Calculated properties

Task: estimate the DFT (PBEsol) result for CeAgCuGe2 [I-4m2] (+1% biaxial strain in the (001) plane) (remark: doubtful).
Answer: average DOS within approximately ±0.2 eV of the Fermi level 1.423 states/eV per atom and spin polarization ratio near the Fermi energy 76.48 %

Task: estimate the DFT (PBEsol) result for B32 LiCd.
Answer: average DOS within approximately ±0.2 eV of the Fermi level 0.325 states/eV per atom, mean magnitude of the group velocity on the Fermi surface 10.38 10⁵ m/s, VRH shear modulus G 18.01 GPa, Hill Young's modulus E$_H$ 47.21 GPa, second-order elastic constant C$_{11}$ 49.38 GPa and second-order elastic constant C$_{12}$ 37.72 GPa

Q: What does LAK give for Ti$_2$MoN$_3$ [I4/mmm]?
A: The average DOS within approximately ±0.2 eV of the Fermi level is 0.519 states/eV per atom.

Task: estimate the BLYP result for Pt$_3$Ag [Pm$\bar{3}$m] (remark: doubtful).
Answer: average DOS within approximately ±0.2 eV of the Fermi level 1.031 states/eV per atom

Task: estimate the r²SCAN+SOC result for ordered Sn$_{0.5}$Ge$_{0.5}$ [P3m1].
Answer: average DOS within approximately ±0.2 eV of the Fermi level 0.087 states/eV per atom

Task: estimate the r2SCAN meta-GGA result for V$_2$Co$_3$Cu$_3$ [C2/m] (-4.5% uniaxial deformation along [001]).
Answer: average DOS within approximately ±0.2 eV of the Fermi level 0.587 states/eV per atom

Q: What does PW91 give for rock-salt InAs [Fm-3m]?
A: The average DOS within approximately ±0.2 eV of the Fermi level is 0.566 states/eV per atom and the mean magnitude of the group velocity on the Fermi surface is 8.333 10⁵ m/s.

Task: estimate the DFT (PBE) result for CuBi [Fm-3m].
Answer: average DOS within approximately ±0.2 eV of the Fermi level 0.454 states/eV per atom and mean magnitude of the group velocity on the Fermi surface 12.06 10⁵ m/s

Q: What does rev-vdW-DF2 give for TiSi$_2$C$_2$Sn [P3m1]?
A: The average DOS within approximately ±0.2 eV of the Fermi level is 0.483 states/eV per atom.

Task: estimate the DFT (PBE) result for a 2D sheet of ScInNb$_2$S$_4$Se$_4$ (ε$_{biax}$ = +1% in plane).
Answer: average DOS within approximately ±0.2 eV of the Fermi level 0.165 states/eV per atom, strain energy per atom 0.917 meV atom⁻¹ and average in-plane stress (tensile positive) 0.495 N/m

Task: estimate the DFT (PBE) result for TlCu$_4$Se$_3$ [P4/mmm] (-3% uniaxial deformation along [001]).
Answer: average DOS within approximately ±0.2 eV of the Fermi level 0.375 states/eV per atom

Task: estimate the WC result for AgCuNiBi [F$\bar{4}$3m].
Answer: average DOS within approximately ±0.2 eV of the Fermi level 0.345 states/eV per atom and mean magnitude of the group velocity on the Fermi surface 6.018 10⁵ m/s